DFT results

We ran PBEsol ΔSCF on r2SCAN+rVV10 geometries on a surface Ru atom (bonded to 6 Al and 4 Ru, and to N of the adsorbate; 0.2 Å above the adsorbate-free surface's top heavy atom; one of 2 alike) beside intact adsorbed SiH(NMe2)3 on bare, unpassivated (110) RuAl (1.00 nm⁻² coverage) (remark: its lab check passed, but had no case like this; at best metastable, as a reacted form is lower) and found that its XPS chemical shift of Ru 3d5/2 from the substrate component is 0.16 eV.